Calculated properties

RPBE ΔSCF on r2SCAN+rVV10 geometries predicts that a surface Ir atom (bonded to H and 9 Ir, and to N of the adsorbate; 0.3 Å above the adsorbate-free surface's top heavy atom) beside the adsorbed product of the step NH2* → NH* + H* (earlier: NH2 is adsorbed alone) on bare Ir(111) surface (coverage 0.98 × 10¹⁴ cm⁻²) (remark: the product may have lower forms) has an Ir 4f7/2 core-level binding energy relative to EF (calibrated against one experimental peak) of 60.86 eV and an Ir 4f7/2 binding energy shift relative to the substrate peak of 0.05 eV.